DFT results

Compound & Space group & Case & Functional & Remark & Result \\
\hline
BaMgPt₂Zn & I4̄m2 & neutral Mg vacancy defect (Vac_Mg), 25-atom simulation cell & r²SCAN & - & density of states within about 0.4 eV of the Fermi energy 0.310 states/eV per atom \\
TiAlNb₂C₄ & C2/m & - & r²SCAN & - & shortest interatomic distance 2.170 angstrom \\
Ta₂CoAl₃ & R3̄m & Hf substitutional on Ta (Hf_Ta), sublattice concentration 1/8 & vdW-DF3-opt2 & - & density of states within about 0.4 eV of the Fermi energy 0.788 states/eV per atom \\
Ru₂CoNi₂Al₃ & R3m & neutral Ru vacancy defect (Vac_Ru) (14-fold site), 32-atom simulation cell & r²SCAN & - & density of states within about 0.4 eV of the Fermi energy 0.497 states/eV per atom; near-EF spin polarization -28.99 %; total spin magnetic moment of the cell 11.62 μB; largest local magnetic moment (spin contribution) 2.185 μB \\
Fr₂Se₃ & Cmc2₁ & - & r2SCAN+D3(BJ) & - & hole effective mass (harmonic mean over directions) 2.313 m_0 \\
InSiS₃ & P3̄1m & ultrathin sheet, 1-layer slab & MS1 & - & CBM depth below vacuum 3.99 eV \\
YB₄ (yttrium tetraboride) & P4/mbm & Ag substitutional on Y (Ag_Y), sublattice concentration 1/8 & BEEF-vdW & doubtful: it includes the strain energy of another functional's geometry & substitutional energy 4.65 eV \\
CsAuSe3 & C2/c & (001) surface, 14.1 Å film & HSE & - & CBM depth below vacuum 3.04 eV \\
TiAgCuAl₉ & P4mm & neutral Al vacancy defect (Vac_Al) (next to 2 Ag, 8 Al and 2 Cu), pure-element reservoirs, 24-atom supercell & GGA-PBEsol & doubtful & E_f 0.54 eV \\
ScNiCu (110) surface & I4mm & film thickness 9.0 Å & PET-OMat-S (machine-learned potential) & - & surface formation energy 1.23 J/m2 \\
La₂PdAl₂ (001) surface & C2/m & film thickness 9.2 Å & r²SCAN & doubtful: the cells may differ in a second way, such as a distortion that only some of them made, so their differences needn't come from the stated change & electron work function 2.90 eV \\
Fe₃Al₂B₂ (110) surface & Cmmm & film thickness 11.4 Å & optB88-vdW & - & density of states within about 0.2 eV of the Fermi energy 0.679 states/eV per atom; near-EF spin polarization -3.15 %; largest local magnetic moment (spin contribution) 1.488 μB \\
Pd2AuBi4 & R-3m & - & r2SCAN+D3(BJ) & - & density of states within about 0.4 eV of the Fermi energy 0.390 states/eV per atom \\
Rh₄SiP & R3̄m & C substitutional on P (C_P), sublattice concentration 1/4 & HSE & - & density of states within about 0.4 eV of the Fermi energy 0.344 states/eV per atom \\
Ba₂SrInO & P4/mmm & neutral Ba vacancy defect (Vac_Ba), 40-atom simulation cell & r2SCAN+SOC & - & density of states within about 0.4 eV of the Fermi energy 0.643 states/eV per atom \\
CdC4N2H4Cl2 & C2/m & Te substituting for Cl, 1 in 4 & HSE & doubtful & calculated largest eigenvalue gap in the neighborhood of the Fermi level 1.336 eV \\
Y₂Co₄GaGe₃ & C222 & Al substitutional on Ge (Al_Ge) (4-fold site), sublattice concentration 1/9 & r²SCAN & - & density of states within about 0.4 eV of the Fermi energy 0.729 states/eV per atom \\
Au6Ag & P4/mmm & Ni substituting for Ag, 1 in 4 & r²SCAN & - & cell parameter a 3.982 angstrom; unit cell dimension c 8.200 angstrom; ⟨dNN⟩ (dopant site, 12-fold coordination) 2.845 angstrom; change in average atomic volume -1.206 % \\
Nb₃Ni & Pm3̄n & - & SevenNet-0 (machine-learned potential) & - & Voigt–Reuss–Hill shear modulus 40.84 GPa; VRH Young's modulus 114.0 GPa; c11 257.6 GPa; c12 143.2 GPa; c44 32.51 GPa; maximum phonon frequency at Γ (simulation cell) 206.4 1/cm \\
Sr₂IrO₃ & - & film with its surfaces parallel to the (100) planes, approximately 7 Å thick, indexed in the ordered unit cell, with Co on the outermost Ir sites & r²SCAN & - & density of states within about 0.2 eV of the Fermi energy 0.299 states/eV per atom; near-EF spin polarization -4.07 %; largest local magnetic moment (spin contribution) 2.009 μB \\
Ca2AlNbO6 & P21/c & neutral Nb vacancy, 40-atom cell, from the pure elements & GGA-PBEsol & - & E_f 17.16 eV \\
Ti₄Nb₄Zn (100) surface & I4/mmm & film thickness 18.7 Å & r²SCAN & - & surface formation energy 2.17 J/m2 \\
LiH₃SO & C2/m & - & RPA@r2SCAN & doubtful: the cell and its end members may not have kept one structure & energy of mixing ΔE_mix (reference states: LiH₃O₂ and LiH₃S₂, both in space group C2/m) 84.43 meV per atom \\
La₂Pd₄P₃ (100) surface & I4̄m2 & film thickness 6.2 Å & mBEEF & - & density of states within about 0.2 eV of the Fermi energy 0.435 states/eV per atom \\
Ba₄Ag₃Ga & Pmm2 & neutral Ba vacancy defect (Vac_Ba) (next to 3 Ag and 4 Ga), 32-atom simulation cell & BLYP & - & density of states within about 0.4 eV of the Fermi energy 0.759 states/eV per atom \\
SrCa₃Zn₂ & P4/mmm & - & PET-OMAD-S (machine-learned potential) & - & c44 16.77 GPa; isotropic Poisson ratio (VRH) 0.218; vL (polycrystal) 3.858 km/s; shear sound speed (polycrystalline) 2.317 km/s; Debye characteristic temperature from elastic data 244.3 K \\
Zn₆S₅Te (100) surface & C2 & film thickness 17.4 Å & r²SCAN & - & ionization potential (IP) 5.89 eV \\
In₂Bi₂Te₅ & P3̄m1 & Sn substitutional on In (Sn_In), sublattice concentration 1/8 & r2SCAN+D3(BJ) & doubtful & density of states within about 0.4 eV of the Fermi energy 0.325 states/eV per atom \\
Sc₂IrCo & P4/mmm & Mg substitutional on Sc (Mg_Sc), sublattice concentration 1/16 & GGA-PBEsol & - & density of states within about 0.4 eV of the Fermi energy 0.409 states/eV per atom; total spin magnetic moment of the cell 0.000 μB; largest local magnetic moment (spin contribution) 0.000 μB \\
FeOs₂RuAl₈ & Pm & - & HISS & - & density of states within about 0.4 eV of the Fermi energy 0.147 states/eV per atom; near-EF spin polarization 12.06 %; largest local magnetic moment (spin contribution) 2.696 μB \\
UCu2P2 & P-3m1 & - & GGA-PBEsol & - & mean atomic volume 16.2 Å³/atom \\
monoclinic NaOH & P21/m & - & LDA & - & calculated largest eigenvalue gap in the neighborhood of the Fermi level 2.866 eV; calculated E_LUMO − E_HOMO 2.866 eV \\